Calculated properties

Within DFT-r2SCAN, the neutral Se vacancy in NiPd₃Se₄ in P4₂/m (32-atom cell) is found to have a mean outward relaxation of the nearest neighbours around the defect of -0.023 Å and a maximum displacement of a host atom from its unrelaxed position of 0.099 Å. The neutral Al vacancy (4-fold site) in Al₃MgBa₂Ge₄ in P-4m2 (30-atom cell) was studied in DFT-r2SCAN, where its mean outward relaxation of the nearest neighbours around the defect equals 0.183 Å and its maximum displacement of a host atom from its unrelaxed position equals 0.205 Å. The neutral Ag vacancy in AgKC₂ in P4/mmm (32-atom cell) was studied in DFT-r2SCAN, where its mean outward relaxation of the nearest neighbours around the defect equals -0.020 Å and its maximum displacement of a host atom from its unrelaxed position equals 0.120 Å. A neutral Co-on-Si antisite (site 2 of 3) in Zr2Co3Si5 in C2/c (40-atom cell) was studied in DFT-r2SCAN, where its mean outward relaxation of the nearest neighbours around the defect equals 0.000 Å and its maximum displacement of a host atom from its unrelaxed position equals 0.162 Å. A neutral Sc-on-Ga antisite (site 1 of 4) in AlGa₄ScN₆ in P3m1 (36-atom cell) was studied in DFT-HSE06, where its mean outward relaxation of the nearest neighbours around the defect equals 0.110 Å and its maximum displacement of a host atom from its unrelaxed position equals 0.122 Å. Within DFT-r2SCAN, the neutral Rh vacancy in Ca₂RhGeSn in C2/m (30-atom cell) is found to have a mean outward relaxation of the nearest neighbours around the defect of 0.028 Å and a maximum displacement of a host atom from its unrelaxed position of 0.227 Å. The neutral Zn vacancy (site 4 of 5) in Zn₅HgSe₃Te₃ in Cm (36-atom cell) was studied in DFT-r2SCAN, where its mean outward relaxation of the nearest neighbours around the defect equals -0.176 Å and its maximum displacement of a host atom from its unrelaxed position equals 0.226 Å. The neutral Si vacancy (next to 2 Mo, 6 Si, 2 Ta and 2 Ti) in TaMo₂TiSi₄ in Pmm2 (32-atom cell) was studied in DFT-r2SCAN, where its mean outward relaxation of the nearest neighbours around the defect equals -0.113 Å and its maximum displacement of a host atom from its unrelaxed position equals 0.610 Å.